B2SeS [R3m] / DFT (r2SCAN) / lightest principal electron mass: 0.35 mₑ / m*e along the heaviest axis: 1.27 mₑ / electron DOS mass: 3.04 mₑ / CB to CB+1 separation ΔE at the CBM k-point: 0.96 eV / smallest vertical gap to the next band up among states near the conduction band edge: 0.46 eV / effective hole mass mh* along the direction of smallest mass: 0.30 mₑ
CuHgSI [No. 33] / DFT (r2SCAN) / lightest principal electron mass: 0.205 mₑ / m*e along the heaviest axis: 0.315 mₑ / electron DOS mass: 0.244 mₑ / CB to CB+1 separation ΔE at the CBM k-point: 1.05 eV / effective hole mass mh* along the direction of smallest mass: 0.854 mₑ / maximum eigenvalue of the hole effective-mass tensor: 3.16 mₑ
CsLaGeTe4 [No. 4] / r²SCAN+rVV10 / lightest principal electron mass: 0.33 mₑ / m*e along the heaviest axis: 1.93 mₑ / electron DOS mass: 1.28 mₑ / CB to CB+1 separation ΔE at the CBM k-point: 0.69 eV / smallest vertical gap to the next band up among states near the conduction band edge: 0.28 eV / effective hole mass mh* along the direction of smallest mass: 0.24 mₑ
Tl2YSbS4 [No. 166] / DFT (r2SCAN) / lightest principal electron mass: 0.23 mₑ / m*e along the heaviest axis: 0.59 mₑ / electron DOS mass: 0.29 mₑ / CB to CB+1 separation ΔE at the CBM k-point: 1.26 eV / smallest vertical gap to the next band up among states near the conduction band edge: 1.15 eV / effective hole mass mh* along the direction of smallest mass: 0.26 mₑ
Ge3Te2Se [No. 156] / DFT (r2SCAN) / lightest principal electron mass: 0.12 mₑ / m*e along the heaviest axis: 0.34 mₑ / electron DOS mass: 0.89 mₑ / CB to CB+1 separation ΔE at the CBM k-point: 0.37 eV / smallest vertical gap to the next band up among states near the conduction band edge: 0.30 eV / effective hole mass mh* along the direction of smallest mass: 0.28 mₑ
AgAuBr2 [Pccm] / a calculation of effective masses (r²SCAN on HSE06+D3's structure, without spin-orbit coupling) / lightest principal electron mass: 0.31 mₑ / m*e along the heaviest axis: 0.84 mₑ / electron DOS mass: 0.45 mₑ / CB to CB+1 separation ΔE at the CBM k-point: 1.06 eV / smallest vertical gap to the next band up among states near the conduction band edge: 0.85 eV / avg. mh*: 0.49 mₑ
ordered Cs0.5Li0.5AlSb [No. 156] / DFT (r2SCAN) / lightest principal electron mass: 0.27 mₑ / m*e along the heaviest axis: 1.08 mₑ / electron DOS mass: 0.97 mₑ / CB to CB+1 separation ΔE at the CBM k-point: 0.24 eV / smallest vertical gap to the next band up among states near the conduction band edge: 0.22 eV / effective hole mass mh* along the direction of smallest mass: 0.14 mₑ
ZrSe2S [No. 11] / a calculation of effective masses (r²SCAN on HSE06+D3's structure, without spin-orbit coupling) / lightest principal electron mass: 0.10 mₑ / m*e along the heaviest axis: 4.89 mₑ / electron DOS mass: 0.98 mₑ / CB to CB+1 separation ΔE at the CBM k-point: 0.39 eV / smallest vertical gap to the next band up among states near the conduction band edge: 0.15 eV / energy separation between the CBM and the opposite-spin conduction band edge: 0.00 eV
NaAuF2 [No. 166] / DFT (r2SCAN) / lightest principal electron mass: 0.53 mₑ / m*e along the heaviest axis: 2.06 mₑ / electron DOS mass: 1.26 mₑ / CB to CB+1 separation ΔE at the CBM k-point: 4.12 eV / smallest vertical gap to the next band up among states near the conduction band edge: 3.94 eV / effective hole mass mh* along the direction of smallest mass: 0.64 mₑ
NaGeP [No. 160] / DFT (PBE) / lightest principal electron mass: 0.23 mₑ / m*e along the heaviest axis: 0.44 mₑ / electron DOS mass: 0.94 mₑ / CB to CB+1 separation ΔE at the CBM k-point: 2.10 eV / smallest vertical gap to the next band up among states near the conduction band edge: 1.81 eV / effective hole mass mh* along the direction of smallest mass: 0.17 mₑ
LuBr3 [No. 148] / DFT (r2SCAN) / lightest principal electron mass: 1.05 mₑ / m*e along the heaviest axis: 27.8 mₑ / electron DOS mass: 6.73 mₑ / CB to CB+1 separation ΔE at the CBM k-point: 0.40 eV / smallest vertical gap to the next band up among states near the conduction band edge: 0.05 eV / effective hole mass mh* along the direction of smallest mass: 0.64 mₑ
BiZnSeBr3 [No. 156] / r²SCAN+rVV10 / lightest principal electron mass: 0.21 mₑ / m*e along the heaviest axis: 0.69 mₑ / electron DOS mass: 0.30 mₑ / CB to CB+1 separation ΔE at the CBM k-point: 0.74 eV / smallest vertical gap to the next band up among states near the conduction band edge: 0.58 eV / effective hole mass mh* along the direction of smallest mass: 1.11 mₑ
CsSbO2 [No. 15] / DFT (r2SCAN) / lightest principal electron mass: 0.94 mₑ / m*e along the heaviest axis: 1.28 mₑ / electron DOS mass: 1.76 mₑ / CB to CB+1 separation ΔE at the CBM k-point: 1.02 eV / smallest vertical gap to the next band up among states near the conduction band edge: 0.77 eV / effective hole mass mh* along the direction of smallest mass: 1.30 mₑ
InGa2Se3 [No. 8] / DFT (r2SCAN) / lightest principal electron mass: 0.15 mₑ / m*e along the heaviest axis: 0.19 mₑ / electron DOS mass: 0.15 mₑ / CB to CB+1 separation ΔE at the CBM k-point: 0.97 eV / smallest vertical gap to the next band up among states near the conduction band edge: 0.87 eV / energy separation between the CBM and the opposite-spin conduction band edge: 0.00 eV
CaMg4SiSb2 [No. 166] / DFT (r2SCAN) / lightest principal electron mass: 0.20 mₑ / m*e along the heaviest axis: 0.78 mₑ / electron DOS mass: 0.86 mₑ / CB to CB+1 separation ΔE at the CBM k-point: 1.12 eV / smallest vertical gap to the next band up among states near the conduction band edge: 0.78 eV / effective hole mass mh* along the direction of smallest mass: 0.27 mₑ
NaBiBr2F2 [No. 51] / PBE+D3 / lightest principal electron mass: 0.65 mₑ / m*e along the heaviest axis: 3.53 mₑ / electron DOS mass: 1.81 mₑ / CB to CB+1 separation ΔE at the CBM k-point: 1.18 eV / smallest vertical gap to the next band up among states near the conduction band edge: 0.89 eV / effective hole mass mh* along the direction of smallest mass: 1.64 mₑ
SrGa2GeO6 [C2/m] / DFT (r2SCAN) / lightest principal electron mass: 0.35 mₑ / m*e along the heaviest axis: 0.45 mₑ / electron DOS mass: 0.38 mₑ / CB to CB+1 separation ΔE at the CBM k-point: 3.08 eV / smallest vertical gap to the next band up among states near the conduction band edge: 2.94 eV / effective hole mass mh* along the direction of smallest mass: 1.63 mₑ
CaMn2P2 [No. 164] / a calculation of effective masses (r²SCAN on HSE06+D3's structure, without spin-orbit coupling) / lightest principal electron mass: 0.93 mₑ / m*e along the heaviest axis: 1.17 mₑ / electron DOS mass: 3.44 mₑ / CB to CB+1 separation ΔE at the CBM k-point: 1.11 eV / smallest vertical gap to the next band up among states near the conduction band edge: 0.94 eV / energy separation between the CBM and the opposite-spin conduction band edge: 0.00 eV
OsSbS [No. 14] / DFT (r2SCAN) / lightest principal electron mass: 0.92 mₑ / m*e along the heaviest axis: 2.60 mₑ / electron DOS mass: 4.12 mₑ / CB to CB+1 separation ΔE at the CBM k-point: 0.06 eV / smallest vertical gap to the next band up among states near the conduction band edge: 0.00 eV / effective hole mass mh* along the direction of smallest mass: 0.63 mₑ
LiSi6S [No. 166] / r²SCAN+rVV10 / lightest principal electron mass: 0.24 mₑ / m*e along the heaviest axis: 3.64 mₑ / electron DOS mass: 1.98 mₑ / CB to CB+1 separation ΔE at the CBM k-point: 0.24 eV / smallest vertical gap to the next band up among states near the conduction band edge: 0.19 eV / energy separation between the CBM and the opposite-spin conduction band edge: 0.00 eV